Relaxed structures from a DFT study of HCO adsorbed on Ru(0001) precovered with 9.8 O per nm²

They can include metastable forms and reference structures, such as a clean host or a free molecule. Learned potentials proposed many of the starting structures, and made any amorphous part.

A slab (CHO11Ru64), relaxed in rev-vdW-DF2 with the first 32 atoms held:
77
Lattice="10.8425 0 0 -5.4212 9.3898 0 0 0 22.5" pbc="T T F"
Ru 0 1.565 6
Ru 2.711 1.565 6
Ru 5.421 1.565 6
Ru 8.132 1.565 6
Ru -1.355 3.912 6
Ru 1.355 3.912 6
Ru 4.066 3.912 6
Ru 6.777 3.912 6
Ru -2.711 6.26 6
Ru 0 6.26 6
Ru 2.711 6.26 6
Ru 5.421 6.26 6
Ru -4.066 8.607 6
Ru -1.355 8.607 6
Ru 1.355 8.607 6
Ru 4.066 8.607 6
Ru 1.355 0.783 8.138
Ru 4.066 0.783 8.138
Ru 6.777 0.783 8.138
Ru 9.487 0.783 8.138
Ru 0 3.13 8.138
Ru 2.711 3.13 8.138
Ru 5.421 3.13 8.138
Ru 8.132 3.13 8.138
Ru -1.355 5.477 8.138
Ru 1.355 5.477 8.138
Ru 4.066 5.477 8.138
Ru 6.777 5.477 8.138
Ru -2.711 7.825 8.138
Ru 0 7.825 8.138
Ru 2.711 7.825 8.138
Ru 5.421 7.825 8.138
Ru -0.011 1.565 10.246
Ru 2.719 1.567 10.245
Ru -1.347 3.927 10.228
Ru 4.054 3.92 10.225
Ru -1.352 8.61 10.24
Ru 4.058 8.612 10.242
Ru 5.405 1.571 10.276
Ru 8.146 1.568 10.273
Ru 1.35 3.906 10.336
Ru 6.771 3.909 10.296
Ru -2.69 6.244 10.26
Ru 5.4 6.244 10.263
Ru -0.015 6.255 10.266
Ru 2.721 6.257 10.263
Ru -4.072 8.612 10.341
Ru 1.352 8.588 10.299
Ru 6.777 0.788 12.33
Ru 1.354 0.781 12.399
Ru 4.08 0.75 12.399
Ru 9.469 0.75 12.401
Ru -0.028 3.126 12.426
Ru 2.736 3.128 12.426
Ru 5.488 3.087 12.445
Ru 8.064 3.089 12.438
Ru 1.358 5.46 12.42
Ru 6.779 5.497 12.395
Ru -2.725 7.835 12.43
Ru 0.017 7.841 12.424
Ru 2.689 7.844 12.425
Ru 5.432 7.837 12.434
Ru -1.363 5.435 12.485
Ru 4.072 5.432 12.483
O -0.012 1.549 13.639
O 2.72 1.548 13.638
O -1.408 3.83 13.694
O 4.119 3.829 13.696
O -2.753 6.26 13.666
O 0.047 6.255 13.661
O 2.67 6.258 13.661
O 5.465 6.258 13.663
O -1.317 8.631 13.673
O 4.025 8.632 13.676
C 6.779 2.553 14.095
O 6.781 1.292 14.358
H 6.781 3.244 14.961

A slab (CHO11Ru64), relaxed in rev-vdW-DF2 with the first 32 atoms held:
77
Lattice="10.8425 0 0 -5.4212 9.3898 0 0 0 22.5" pbc="T T F"
Ru 0 1.565 6
Ru 2.711 1.565 6
Ru 5.421 1.565 6
Ru 8.132 1.565 6
Ru -1.355 3.912 6
Ru 1.355 3.912 6
Ru 4.066 3.912 6
Ru 6.777 3.912 6
Ru -2.711 6.26 6
Ru 0 6.26 6
Ru 2.711 6.26 6
Ru 5.421 6.26 6
Ru -4.066 8.607 6
Ru -1.355 8.607 6
Ru 1.355 8.607 6
Ru 4.066 8.607 6
Ru 1.355 0.783 8.138
Ru 4.066 0.783 8.138
Ru 6.777 0.783 8.138
Ru 9.487 0.783 8.138
Ru 0 3.13 8.138
Ru 2.711 3.13 8.138
Ru 5.421 3.13 8.138
Ru 8.132 3.13 8.138
Ru -1.355 5.477 8.138
Ru 1.355 5.477 8.138
Ru 4.066 5.477 8.138
Ru 6.777 5.477 8.138
Ru -2.711 7.825 8.138
Ru 0 7.825 8.138
Ru 2.711 7.825 8.138
Ru 5.421 7.825 8.138
Ru 0 1.578 10.247
Ru 5.427 1.564 10.249
Ru 1.338 3.915 10.238
Ru -2.713 6.269 10.247
Ru 1.369 8.617 10.249
Ru 8.127 1.55 10.264
Ru 2.697 1.567 10.336
Ru -1.325 3.917 10.274
Ru 4.075 3.92 10.262
Ru 6.752 3.926 10.283
Ru -0.004 6.253 10.308
Ru 2.719 6.261 10.264
Ru 5.412 6.253 10.25
Ru -4.05 8.606 10.266
Ru -1.363 8.604 10.264
Ru 4.056 8.607 10.3
Ru 8.109 3.129 12.303
Ru 1.349 0.78 12.416
Ru 4.047 0.787 12.438
Ru 6.842 0.798 12.425
Ru 9.447 0.768 12.36
Ru 2.704 3.105 12.429
Ru 5.445 3.128 12.396
Ru -1.343 5.441 12.444
Ru 6.768 5.448 12.43
Ru 1.313 5.462 12.422
Ru 0.003 7.809 12.44
Ru 5.39 7.818 12.429
Ru 2.723 7.868 12.413
Ru -0.015 3.172 12.499
Ru 4.094 5.485 12.471
Ru -2.683 7.835 12.481
O -0.093 1.504 13.632
O 5.484 1.597 13.636
O 4.101 3.857 13.649
O 2.673 6.306 13.632
O 1.392 3.899 13.705
O -2.694 6.199 13.664
O 5.443 6.269 13.692
O -4.106 8.642 13.658
O -1.323 8.621 13.692
O 1.407 8.629 13.668
C -1.216 4.032 14.074
O 8.541 3.396 14.317
H -0.608 4.362 14.938

A slab (CHO11Ru64), relaxed in rev-vdW-DF2 with the first 32 atoms held:
77
Lattice="10.8425 0 0 -5.4212 9.3898 0 0 0 22.5" pbc="T T F"
Ru 0 1.565 6
Ru 2.711 1.565 6
Ru 5.421 1.565 6
Ru 8.132 1.565 6
Ru -1.355 3.912 6
Ru 1.355 3.912 6
Ru 4.066 3.912 6
Ru 6.777 3.912 6
Ru -2.711 6.26 6
Ru 0 6.26 6
Ru 2.711 6.26 6
Ru 5.421 6.26 6
Ru -4.066 8.607 6
Ru -1.355 8.607 6
Ru 1.355 8.607 6
Ru 4.066 8.607 6
Ru 1.355 0.783 8.138
Ru 4.066 0.783 8.138
Ru 6.777 0.783 8.138
Ru 9.487 0.783 8.138
Ru 0 3.13 8.138
Ru 2.711 3.13 8.138
Ru 5.421 3.13 8.138
Ru 8.132 3.13 8.138
Ru -1.355 5.477 8.138
Ru 1.355 5.477 8.138
Ru 4.066 5.477 8.138
Ru 6.777 5.477 8.138
Ru -2.711 7.825 8.138
Ru 0 7.825 8.138
Ru 2.711 7.825 8.138
Ru 5.421 7.825 8.138
Ru -0.011 1.57 10.24
Ru 5.42 1.569 10.236
Ru 1.343 3.914 10.242
Ru 4.069 3.911 10.241
Ru 0.005 6.278 10.232
Ru 2.704 1.57 10.341
Ru 8.128 1.554 10.302
Ru -1.341 3.932 10.288
Ru 6.764 3.906 10.259
Ru -2.691 6.264 10.283
Ru 2.706 6.26 10.332
Ru 5.418 6.267 10.257
Ru -4.081 8.602 10.263
Ru -1.339 8.594 10.259
Ru 1.343 8.605 10.265
Ru 4.076 8.599 10.263
Ru 8.103 3.149 12.334
Ru 6.79 5.452 12.343
Ru 1.358 0.802 12.433
Ru 4.047 0.793 12.432
Ru 6.791 0.806 12.417
Ru 9.463 0.805 12.425
Ru -0.017 3.094 12.394
Ru 2.702 3.126 12.396
Ru 5.435 3.102 12.392
Ru 1.333 5.479 12.418
Ru 4.064 5.475 12.423
Ru -2.704 7.839 12.398
Ru 2.715 7.812 12.42
Ru -0.015 7.788 12.478
Ru 5.413 7.793 12.481
Ru -1.446 5.409 12.557
O 1.344 3.898 13.638
O 4.069 3.894 13.631
O -0.052 1.594 13.683
O 5.459 1.594 13.67
O -0.003 6.219 13.697
O 5.505 6.156 13.663
O -4.028 8.605 13.654
O -1.398 8.612 13.67
O 1.396 8.608 13.651
O 4.018 8.61 13.671
C -1.969 4.595 14.326
O 8.226 3.53 14.426
H -1.616 5.082 15.26

A slab (CHO11Ru64), relaxed in rev-vdW-DF2 with the first 32 atoms held:
77
Lattice="10.8425 0 0 -5.4212 9.3898 0 0 0 22.5" pbc="T T F"
Ru 0 1.565 6
Ru 2.711 1.565 6
Ru 5.421 1.565 6
Ru 8.132 1.565 6
Ru -1.355 3.912 6
Ru 1.355 3.912 6
Ru 4.066 3.912 6
Ru 6.777 3.912 6
Ru -2.711 6.26 6
Ru 0 6.26 6
Ru 2.711 6.26 6
Ru 5.421 6.26 6
Ru -4.066 8.607 6
Ru -1.355 8.607 6
Ru 1.355 8.607 6
Ru 4.066 8.607 6
Ru 1.355 0.783 8.138
Ru 4.066 0.783 8.138
Ru 6.777 0.783 8.138
Ru 9.487 0.783 8.138
Ru 0 3.13 8.138
Ru 2.711 3.13 8.138
Ru 5.421 3.13 8.138
Ru 8.132 3.13 8.138
Ru -1.355 5.477 8.138
Ru 1.355 5.477 8.138
Ru 4.066 5.477 8.138
Ru 6.777 5.477 8.138
Ru -2.711 7.825 8.138
Ru 0 7.825 8.138
Ru 2.711 7.825 8.138
Ru 5.421 7.825 8.138
Ru -1.345 3.921 10.228
Ru -2.712 6.258 10.239
Ru 5.416 6.26 10.238
Ru -1.344 8.612 10.244
Ru 1.348 8.583 10.211
Ru 4.05 8.611 10.24
Ru -0.005 1.584 10.252
Ru 2.707 1.586 10.26
Ru 5.415 1.574 10.306
Ru 8.123 1.562 10.283
Ru 1.352 3.905 10.281
Ru 4.049 3.912 10.265
Ru 6.763 3.919 10.31
Ru -0.019 6.276 10.306
Ru 2.711 6.271 10.298
Ru -4.064 8.611 10.336
Ru 1.355 0.767 12.432
Ru 4.039 0.786 12.407
Ru 6.801 0.834 12.433
Ru 9.521 0.791 12.386
Ru 8.091 3.084 12.415
Ru -1.377 5.469 12.418
Ru 1.346 5.544 12.377
Ru 4.067 5.509 12.391
Ru 6.778 5.515 12.407
Ru -2.701 7.83 12.403
Ru 0.034 7.819 12.43
Ru 2.674 7.804 12.424
Ru 5.423 7.831 12.403
Ru -0.034 3.139 12.483
Ru 2.704 3.147 12.47
Ru 5.479 3.107 12.497
O 4.08 3.966 13.619
O -1.334 8.608 13.645
O 4.051 8.609 13.629
O -0.014 1.522 13.688
O 2.72 1.534 13.681
O -1.434 3.917 13.678
O 1.342 4.081 13.651
O -2.711 6.274 13.664
O 5.415 6.279 13.657
O 1.362 8.626 13.679
C 7.207 2.066 14.102
O 6.158 2.721 14.442
H 7.867 1.703 14.914

A slab (CHO11Ru64), relaxed in rev-vdW-DF2 with the first 32 atoms held:
77
Lattice="10.8425 0 0 -5.4212 9.3898 0 0 0 22.5" pbc="T T F"
Ru 0 1.565 6
Ru 2.711 1.565 6
Ru 5.421 1.565 6
Ru 8.132 1.565 6
Ru -1.355 3.912 6
Ru 1.355 3.912 6
Ru 4.066 3.912 6
Ru 6.777 3.912 6
Ru -2.711 6.26 6
Ru 0 6.26 6
Ru 2.711 6.26 6
Ru 5.421 6.26 6
Ru -4.066 8.607 6
Ru -1.355 8.607 6
Ru 1.355 8.607 6
Ru 4.066 8.607 6
Ru 1.355 0.783 8.138
Ru 4.066 0.783 8.138
Ru 6.777 0.783 8.138
Ru 9.487 0.783 8.138
Ru 0 3.13 8.138
Ru 2.711 3.13 8.138
Ru 5.421 3.13 8.138
Ru 8.132 3.13 8.138
Ru -1.355 5.477 8.138
Ru 1.355 5.477 8.138
Ru 4.066 5.477 8.138
Ru 6.777 5.477 8.138
Ru -2.711 7.825 8.138
Ru 0 7.825 8.138
Ru 2.711 7.825 8.138
Ru 5.421 7.825 8.138
Ru 2.7 1.573 10.236
Ru 8.136 1.567 10.23
Ru 4.056 3.915 10.239
Ru 6.774 3.918 10.237
Ru 2.727 6.285 10.22
Ru 0.002 1.558 10.313
Ru 5.416 1.566 10.337
Ru -1.367 3.918 10.268
Ru 1.366 3.92 10.285
Ru -2.718 6.27 10.263
Ru -0.008 6.268 10.297
Ru 5.416 6.264 10.325
Ru -4.054 8.604 10.264
Ru -1.373 8.594 10.268
Ru 1.371 8.591 10.259
Ru 4.049 8.609 10.264
Ru 1.338 0.817 12.428
Ru 4.072 0.794 12.433
Ru 6.763 0.783 12.427
Ru 9.503 0.818 12.425
Ru -0.042 3.141 12.375
Ru 2.711 3.081 12.4
Ru 5.405 3.13 12.394
Ru 8.12 3.081 12.366
Ru -1.314 5.41 12.449
Ru 4.056 5.475 12.418
Ru 6.763 5.477 12.412
Ru 0.007 7.833 12.409
Ru 5.422 7.816 12.414
Ru 1.313 5.454 12.457
Ru -2.709 7.791 12.476
Ru 2.704 7.787 12.479
O 4.057 3.899 13.649
O 6.775 3.894 13.622
O 2.682 1.584 13.693
O 8.153 1.595 13.674
O -2.68 6.186 13.652
O 2.713 6.209 13.688
O -4.106 8.612 13.655
O -1.311 8.604 13.659
O 1.315 8.606 13.672
O 4.111 8.618 13.652
C 0.698 4.411 14.049
O -0.593 4.283 14.207
H 1.333 4.111 14.902
